Task: estimate the r²SCAN result for the (110) Co3Ni2Si5 surface (#123) (7.9 Å film).
Answer: workfunction 4.8 eV

Task: estimate the MS-B86bl result for the (10-10) Hf3RhAu2Al3 surface (#189) (5.8 Å film).
Answer: mean density of states in a window of roughly ±0.2 eV centred on E_F 0.788 states/eV per atom

Q: What does MGGAC give for a neutral Mg_As center in MgPd2As (#62) (32-atom cell)?
A: The mean density of states in a window of roughly ±0.4 eV centred on E_F is 0.333 states/eV per atom.

Q: What does r²SCAN give for a neutral In vacancy (site 2 of 4) in In4NAs3 (P21) (32-atom cell, from the pure elements) (remark: doubtful: it includes the strain energy of another functional's geometry)?
A: The E_f is 2.1 eV.

Task: estimate the PET-OMat-S (machine-learned potential) result for a neutral Sn-on-Te antisite (site 4 of 4) in Zr3SnTe8 (P63mc) (24-atom cell, from the pure elements).
Answer: E_f 0.8 eV

Q: What does GGA-PBEsol give for a Zn_Cu center in RuCu2Al6 (#164) (1 in 8)?
A: The substitution energy E_sub is 0.4 eV.

Q: What does HSE give for the (110) Zr2InAl surface (#47) (7.5 Å film) (remark: doubtful: it includes the strain energy of another functional's geometry)?
A: The surface energy is 1.5 J m-2.

Q: What does HSE give for Zn2CrAl3O8 (#166)?
A: The calculated widest gap in the density of states around E_F is 5.188 eV, the calculated energy gap between occupied and unoccupied states is 5.188 eV and the maximum site-projected spin moment is 2.618 μB.